Simulation summary

Q: What does r²SCAN give for CsNaNiH$_6$ (No. 149)?
A: The minimum Ni–H interatomic distance is 1.49 Å, the minimum Na–H interatomic distance is 2.27 Å and the minimum Cs–H interatomic distance is 2.92 Å.

Task: estimate the r²SCAN result for NbRu$_3$Ga$_2$ (No. 123).
Answer: minimum Ru–Ga interatomic distance 2.61 Å and minimum Nb–Ru interatomic distance 2.67 Å

Task: estimate the r²SCAN result for Hf$_2$Mn (No. 227).
Answer: minimum Hf–Mn interatomic distance 2.67 Å

Task: estimate the r²SCAN+rVV10 result for Y6CoTe2 (Amm2).
Answer: minimum Y–Co interatomic distance 2.76 Å and minimum Y–Te interatomic distance 3.21 Å

Task: estimate the r²SCAN result for Sc$_3$Hf$_4$Zr$_2$ (No. 2).
Answer: minimum Hf–Zr interatomic distance 2.87 Å, minimum Sc–Hf interatomic distance 2.88 Å, shortest Hf–Hf distance 2.91 Å, shortest Zr–Zr distance 2.93 Å and shortest Sc–Sc distance 3.11 Å

Task: estimate the r²SCAN result for Ta$_3$Nb$_2$W$_3$ (No. 71).
Answer: minimum Ta–W interatomic distance 2.77 Å and minimum Nb–W interatomic distance 2.78 Å

Q: What does r²SCAN give for NiAl (No. 12)?
A: The minimum Ni–Al interatomic distance is 2.44 Å.

Task: estimate the r²SCAN result for Y8Si11 (Imm2).
Answer: shortest Si–Si distance 2.35 Å and minimum Y–Si interatomic distance 2.89 Å

Q: What does r²SCAN give for Mg$_3$Ru$_2$RhSn$_3$ (No. 189)?
A: The minimum Mg–Rh interatomic distance is 2.61 Å, the minimum Mg–Ru interatomic distance is 2.74 Å and the minimum Rh–Sn interatomic distance is 2.84 Å.

Q: What does r²SCAN+rVV10 give for LiBaYTe3 (Cmcm)?
A: The minimum Li–Te interatomic distance is 2.72 Å, the minimum Y–Te interatomic distance is 3.06 Å and the minimum Ba–Te interatomic distance is 3.47 Å.

Q: What does r²SCAN+rVV10 give for FrEuBr$_3$ (No. 63)?
A: The minimum Eu–Br interatomic distance is 2.99 Å and the minimum Fr–Br interatomic distance is 3.71 Å.

Q: What does r²SCAN give for Y$_3$Pd$_2$In (No. 123)?
A: The minimum Y–Pd interatomic distance is 3.01 Å and the minimum Y–In interatomic distance is 3.28 Å.

Q: What does r²SCAN give for Ba2Mg3Ga2 (C2/m)?
A: The minimum Mg–Ga interatomic distance is 2.70 Å and the minimum Ba–Ga interatomic distance is 3.43 Å.

Q: What does r²SCAN+rVV10 give for Cs2PbPoSe (P21/m)?
A: The minimum Pb–Se interatomic distance is 2.67 Å, the minimum Pb–Po interatomic distance is 3.19 Å and the minimum Cs–Se interatomic distance is 3.50 Å.

Task: estimate the r²SCAN+U result for AlCoCuO4 (P4122).
Answer: minimum Al–O interatomic distance 1.90 Å, minimum Co–O interatomic distance 1.94 Å and minimum Cu–O interatomic distance 1.99 Å

Q: What does r²SCAN give for Pm$_5$Re$_2$O$_{12}$ (No. 12)?
A: The minimum Re–O interatomic distance is 1.95 Å and the minimum Pm–O interatomic distance is 2.32 Å.

Task: estimate the r²SCAN result for Ni5PdSe8 (F-43m).
Answer: minimum Ni–Se interatomic distance 2.33 Å and minimum Pd–Se interatomic distance 2.41 Å

Q: What does r²SCAN give for CaMg$_2$Pd$_4$Sn (No. 166)?
A: The minimum Pd–Sn interatomic distance is 2.68 Å, the minimum Mg–Pd interatomic distance is 2.72 Å and the minimum Ca–Pd interatomic distance is 2.90 Å.

Q: What does r²SCAN give for Zr$_3$NbAl$_8$ (No. 160)?
A: The shortest Al–Al distance is 2.62 Å, the minimum Zr–Al interatomic distance is 3.04 Å and the minimum Nb–Al interatomic distance is 3.07 Å.

Task: estimate the r²SCAN+rVV10 result for KInSn$_2$Br$_6$ (No. 15).
Answer: minimum Sn–Br interatomic distance 2.72 Å, minimum K–Br interatomic distance 3.21 Å and minimum In–Br interatomic distance 3.26 Å

Q: What does r²SCAN+rVV10 give for Y$_6$InSe$_3$ (No. 11)?
A: The minimum Y–Se interatomic distance is 2.78 Å and the minimum Y–In interatomic distance is 3.14 Å.

Task: estimate the r²SCAN+U+rVV10 result for CsSrMnI$_6$ (No. 1).
Answer: minimum Mn–I interatomic distance 2.68 Å, shortest I–I distance 2.93 Å, minimum Sr–I interatomic distance 3.23 Å and minimum Cs–I interatomic distance 3.82 Å

Task: estimate the r²SCAN result for Li$_3$Ca$_2$OsO$_6$ (No. 12).
Answer: minimum Li–O interatomic distance 1.99 Å, minimum Os–O interatomic distance 1.99 Å and minimum Ca–O interatomic distance 2.31 Å

Task: estimate the r²SCAN+rVV10 result for C6H3Br3N2 (Pca21).
Answer: minimum C–H interatomic distance 1.07 Å, shortest C–C distance 1.20 Å, minimum C–N interatomic distance 1.31 Å and minimum C–Br interatomic distance 1.86 Å

Task: estimate the r²SCAN+rVV10 result for C$_{18}$H$_{11}$BF$_2$N$_2$O$_2$ (No. 4).
Answer: minimum C–H interatomic distance 1.08 Å, minimum C–O interatomic distance 1.31 Å, minimum C–N interatomic distance 1.35 Å, minimum B–F interatomic distance 1.38 Å and shortest C–C distance 1.38 Å

Q: What does r²SCAN give for Sr$_2$Ag$_4$InAl$_3$ (No. 115)?
A: The minimum Ag–Al interatomic distance is 2.62 Å, the minimum Ag–In interatomic distance is 2.78 Å and the minimum Sr–Ag interatomic distance is 3.43 Å.

Q: What does r²SCAN give for BaCaMnS$_3$ (No. 62)?
A: The minimum Mn–S interatomic distance is 2.35 Å, the minimum Ca–S interatomic distance is 3.00 Å and the minimum Ba–S interatomic distance is 3.11 Å.

Q: What does r²SCAN give for MgZr5Zn3 (P63/mcm)?
A: The minimum Zr–Zn interatomic distance is 2.77 Å, the shortest Mg–Mg distance is 2.95 Å and the shortest Zr–Zr distance is 2.95 Å.

Q: What does r²SCAN+U give for Cr$_2$(PO$_4$)(P$_2$O$_7$) (No. 15)?
A: The minimum P–O interatomic distance is 1.50 Å and the minimum Cr–O interatomic distance is 1.85 Å.

Q: What does r²SCAN give for Pd$_{14}$AgSe (No. 38)?
A: The minimum Pd–Se interatomic distance is 2.48 Å, the minimum Pd–Ag interatomic distance is 2.73 Å and the shortest Pd–Pd distance is 2.74 Å.

Q: What does r²SCAN give for K$_2$CdTl$_3$ (No. 8)?
A: The minimum Cd–Tl interatomic distance is 3.03 Å, the shortest Tl–Tl distance is 3.09 Å, the minimum K–Tl interatomic distance is 3.60 Å and the minimum K–Cd interatomic distance is 3.62 Å.

Task: estimate the r²SCAN result for Mg$_5$Ni$_4$Ag (No. 123).
Answer: minimum Mg–Ni interatomic distance 2.61 Å and minimum Mg–Ag interatomic distance 2.89 Å